Computed values

crystal; case; theory; remark; decadic logarithm of the uptake rate ratio r(W(110))/r(Si₃N₄) at 150 °C; decadic logarithm of the uptake rate ratio r(W(110))/r(Si₃N₄) at 250 °C
bare W(110) versus amorphous Si3N4 with 4.3 NH2 and 4.3 NH per nm²; "initial uptake of Mo(CO)6 after the inhibitor trichloro(propyl)silane (100 Pa; a full layer wherever it stays), precursor at 10 Pa"; transition-state theory on rev-vdW-DF2//r²SCAN+rVV10 (no better than guessing on published processes); "this method missed its lab check on sticking probabilities; first steps on ideal surfaces, not a film's selectivity; one patch of a glass that a learned potential made; the slab has a lower form; this approach missed its lab check on selectivity; uptake on Si3N4 may be too low; uptake on W(110) is rough"; 29.2; 24.4